DFT results

According to LDA, ZnGa2S2Se2 (Cmm2, No. 35) has a volumetric mass density of 4.795 g/cc, a mean NN distance of 2.323 Å, a b-axis length of 7.506 Å and a cell length c of 5.353 Å.
According to PBE, Mn2Ni3Au3 (P-4m2, No. 115) has a net magnetic moment μ of 1.16 Bohr magnetons per atom.
At the PBE+U level, La4TiV2O12 (P1, No. 1) shows an average volume per atom of 12.5 Å³ per atom.
According to r²SCAN, Ta3Ag (Pm-3m, No. 221) (remark: without LO-TO splitting) has a highest optical phonon frequency at Γ of 193 cm^-1.
According to PBEsol, a 2D sheet of GeBiSbTe4 (-1.5% uniaxial strain along a shortest lattice vector) has an E_strain of 1.374 meV per atom and a uniaxial stress (tension positive) of -1.278 N/m.
According to LDA, a 2D sheet of BSb (remark: without LO-TO splitting) has a highest optical phonon frequency at Γ of 734 cm^-1.
According to HSE06@PBE, defect chalcopyrite ZnGa2Se4 (I-4) (+2% biaxial strain in the (001) plane, other dimensions held) has a calculated minimum vertical band gap of 2.326 eV. As measured, unstrained ZnGa2Se4 (defect chalcopyrite, I-4) has a band gap of 2.2 eV (298 K, approximate).
At the PBEsol level, CGe4Si7 (Cm) shows an average volume per atom of 18.9 Å³ per atom.